Simulation summary

- HfBiSb (P4/nmm, #129), superlattice with 1/1 periodicity: GGA-PBEsol (remark: doubtful) C12 93.31 GPa